DFT results

Crystal & Space group & Case & Functional & Remark & Result \\
\hline
Sc2O & - & (101) film, about 12 Å thick, with Lu for the outermost Sc & DFT-r2SCAN & - & work function 3.18 eV \\
monoclinic Ru$_{6}$Al$_{5}$P & C2/m & point defect $\mathrm{Ga_{Al}}$ (site 2 of 3), 1 out of 10 & DFT-PBEsol & - & density of states within about 0.4 eV of the Fermi level 0.580 states/eV per atom \\
trigonal InAl$_{2}$PSb$_{2}$ & P3m1 & - & HISS & - & theoretical smallest direct gap 0.622 eV \\
triclinic In$_{3}$Bi$_{3}$Se$_{3}$S$_{5}$ & P1 & - & DFT-r2SCAN & - & density 5.743 g/cm³; mean distance to the nearest neighbour 2.672 Å; lattice constant a 8.192 Å; lattice constant b 8.193 Å; lattice constant c 8.207 Å; mean distance from Se to its 4 nearest neighbours 2.851 Å \\
trigonal TaPtSSe$_{3}$ & P3m1 & point defect $\mathrm{Se_{S}}$[0], pure-element reservoirs, 24-atom supercell & OFR2 & doubtful: it includes the strain energy of another functional's geometry & formation energy 0.35 eV \\
monoclinic PbSnTe$_{2}$ & P2$_{1}$/m & - & rev-vdW-DF2 & - & volume 33.5 Å³/atom \\
DyAu2In & Fm-3m & (110) surface, 4.9 Å film & PBEsol+SOC & - & largest spin moment on one atom 4.401 μB; largest orbital moment on one atom, in size 2.748 μB \\
triclinic Hf$_{3}$ZrO & P1 & point defect $\mathrm{C_{O}}$ (next to 5 Hf and 1 Zr), 1 out of 6 & DFT-r2SCAN & - & density of states within about 0.4 eV of the Fermi level 0.553 states/eV per atom \\